Calculated properties

With vdW-DF, we obtain for NaLi5S6 [R32] (remark: doubtful: it includes the strain energy of another functional's geometry) a formation energy of -1.13 eV/atom. With PET-MAD-S 1.6 (machine-learned potential), we obtain for HfAuF6 [Fm-3m] a formation energy of -2.76 eV/atom.